First-principles data

| crystal | symmetry | functional | result |
|---|---|---|---|
| monoclinic Rb3InO3 | C2/m, #12 | hybrid DFT (HSE06) | calculated band gap 3.42 eV |
| Na2BaGdF8 | I-4m2 | DFT (r2SCAN) | magnetisation 0.38 T; spin polarisation at Fermi level 100 % |
| monoclinic Ba2Fe2As2N | C2/m, #12 | DFT (r2SCAN) | field gradient Vzz (Ba) -2.12 ×10²¹ V/m²; field gradient's asymmetry (Ba) 0.95; quadrupole coupling size (Ba) 12.1 MHz; highest NQR line (Ba) 6.89 MHz; field gradient Vzz (Fe) 3.67 ×10²¹ V/m²; field gradient's asymmetry (Fe) 0.51 |
| tetragonal SrLaAu2 | P4/mmm, #123 | DFT (r2SCAN) | wavelength (dip in reflectance) 430 nm; reflectance (dip in reflectance) 18 % |